First-principles data

Crystal; System; Method; Remark; ⁷¹Ga quadrupole coupling C_Q (eQV_zz/h) [MHz]
a-InGaZnO4; "Ga atom (bonded to 4 O; 3.63 Å from the defect) at an O vacancy (charge +2; the missing O was bonded to 1 In, 1 Ga and 2 Zn; nearest metals Zn at 1.9 Å, Ga at 2.4 Å, Zn at 2.5 Å, In at 2.6 Å and Ga at 3.4 Å)"; HSE06 on r2SCAN geometries; "such values missed their lab check; a learned potential made the glass; includes a lasting rearrangement of the glass"; 17.8